Simulation summary

At the transition-state theory on r²SCAN+rVV10 level, one HF molecule in hydrogenated amorphous silicon carbonitride (SiCN:H) with 39% H (modelled as Si36N22C28H54) (remark: not checked against measurements; the glass is a bond-switching model; may hold only below about 10^-1 Pa; for the intact gas, which may also react with the glass; uncertain by an order of magnitude or more; a real film may be far more permeable; in some cells a lower path may be missing, or the barrier is only a lower bound for its path, or the top is approximate, as no saddle converged, or what the saddle joins is unconfirmed) shows a log10 of the permeability in mol/(m s Pa) (dilute gas, 25 °C, median over 5 cells) of -11.4.
According to transition-state theory on PBE0-D3(BJ) on r²SCAN+rVV10 geometries, one Ne atom in OSG (SiCOH) with two methyl groups per three Si atoms (modeled as Si27C18O45H54) (remark: not checked against measurements; the glass is a bond-switching model; uncertain by an order of magnitude or more; a real film may be far more permeable; in some cells a lower path may be missing, or the top is approximate, as no saddle converged) has a log10 of the permeability in mol/(m s Pa) (dilute gas, 25 °C, median over 5 cells) of -14.5, a log10 of the permeability in mol/(m s Pa) (dilute gas, 200 °C, median over 5 cells) of -13.9 and a log10 of the permeability in mol/(m s Pa) (dilute gas, 400 °C, median over 5 cells) of -13.6.
At the transition-state theory on r²SCAN+rVV10 level, one HF molecule in low-density SiO2 glass (at one cell's bottleneck, in a ring of 11 Si and 11 O atoms, centred 2.4 Å from the nearest atom of the undisturbed glass, closest contact H to O 1.67 Å) (remark: not checked against measurements; the glass is a bond-switching model; may hold only below about 10^4 Pa; one of the path's saddles is unconfirmed, so the barrier may be too low; uncertain by an order of magnitude or more; a real film may be far more permeable) shows a log10 of the permeability in mol/(m s Pa) (that cell's, dilute gas, 25 °C) of -12.8.
According to transition-state theory on r²SCAN+rVV10, one Kr atom in amorphous HfO2 (at one cell's bottleneck, in a ring of 4 Hf and 4 O atoms, centred 1.99 Å from the nearest atom of the undisturbed glass, closest contact Kr to O 2.47 Å) (remark: not checked against measurements; a learned potential made the glass; bonds of the glass change; a lower path may be missing; uncertain by an order of magnitude or more; a real film may be far more permeable) has a log10 of the permeability in mol/(m s Pa) (that cell's, dilute gas, 25 °C) of -114.9, a log10 of the permeability in mol/(m s Pa) (that cell's, dilute gas, 200 °C) of -77.8 and a log10 of the permeability in mol/(m s Pa) (that cell's, dilute gas, 400 °C) of -59.0.